Simulation summary

- Al (No. 225), isolated 1.84 nm thick (111) slab, 8-atomic-layer film with current flowing along [1-21] at 300 K: r2SCAN (remark: not checked against measurements) ratio to the bulk's conductivity (at the same constant relaxation time) 0.714